First-principles data

When near-interfacial H_i defect in an a-HfO₂/a-In₂O₃ stack (0.9 Å deep in the amorphous In₂O₃ measured from interface #1, number of bonds: 1 to O for charge +1 e, 1 to In for charge -1 e) is calculated with DFT (r2SCAN) (remark: one site in one model; one charge is only metastable; its depth differs with its charge; the same calculation in HSE06 missed its lab check), the +1/-1 trap level above the valence band edge of amorphous In₂O₃ is 2.79 eV.